DFT results

Task: estimate the PET-MAD-S 1.6 (machine-learned potential) result for TaHfC2 (space group C2/m).
Answer: bulk modulus B 237 GPa

Q: What does HSE06+D3 give for C2H6Cl5SeTa (space group Cmc21) (+2% biaxial strain in the (001) plane)?
A: The computed band-gap energy is 3.35 eV.